{"compound": "DyAg₅F₈", "space_group": "#82", "method": "r2SCAN", "electron effective mass [electron masses]": 0.50}
{"compound": "Rb2BeTe2", "space_group": "Ibam", "method": "r2SCAN+rVV10", "electron effective mass [electron masses]": 0.66}
{"compound": "YTaON2", "space_group": "Pnma", "method": "r2SCAN", "electron effective mass [electron masses]": 0.39}
{"compound": "Na₂PaCl₆", "space_group": "#136", "method": "r2SCAN+rVV10", "electron effective mass [electron masses]": 29.00}
{"compound": "C₂₆H₂₄N₂NiO₂S₄", "space_group": "#2", "method": "r2SCAN+rVV10", "electron effective mass [electron masses]": 37.00}
{"compound": "BaY2NiO5", "space_group": "Immm", "method": "r2SCAN+U", "electron effective mass [electron masses]": 0.79}
{"compound": "KMoO₂F₃", "space_group": "#74", "method": "r2SCAN", "electron effective mass [electron masses]": 4.40}
{"compound": "KAc2NbO6", "space_group": "C2/m", "method": "r2SCAN", "electron effective mass [electron masses]": 2.10}